Q: What does PET-OMat-S (machine-learned potential) give for Hf2OCl5 (space group I4/mmm, No. 139) ((001) biaxial strain, ε = -2%)?
A: The total energy per atom referenced to zero strain is 10.23 meV atom⁻¹ and the mean in-plane stress σ_∥ (positive = tensile) is -3.157 GPa.

Task: estimate the DFT (PBEsol) result for AuAg2Pt3Mg6Ba3 (space group Fmm2, No. 42) ((010) biaxial strain, ε = +3%).
Answer: total energy per atom referenced to zero strain 11.27 meV atom⁻¹ and mean in-plane stress σ_∥ (positive = tensile) 2.504 GPa

Task: estimate the r2SCAN meta-GGA result for La2Ni4ZnGa3 (space group P-4m2) (-2.4% uniaxial strain along [110]) (remark: doubtful).
Answer: total energy per atom referenced to zero strain -0.288 meV atom⁻¹

Q: What does optB88-vdW give for La2Mo2C3 (space group C2/m) (+3% biaxial strain in the (100) plane)?
A: The total energy per atom referenced to zero strain is 14.71 meV atom⁻¹ and the mean in-plane stress σ_∥ (positive = tensile) is 4.215 GPa.